bilayer of H-MoSTe (S-Mo-Te from the bottom) with its upper layer shifted 5/12 of the cell's long diagonal from AbA AcA stacking, sites lettered from the bottom, anions in capitals, AbA BaB is at 1/3 by r2SCAN+rVV10 (remark: not checked against measurements; rough, as the gap is nearly or fully closed) => energy relative to AbA BaB stacking 11.09 meV per unit cell, interlayer separation measured between the facing planes of atoms 3.375 Å, dipole potential step (upper vacuum relative to lower vacuum) 2604.1 mV